First-principles data

| Compound | System | Method | Mixing energy relative to isostructural Sb2Te3 and Sb2S3 sheets [meV atom⁻¹] |
|---|---|---|---|
| Sb2Te2S | two-dimensional crystal | PET-MAD-S 1.6 (machine-learned potential) | 37.40 |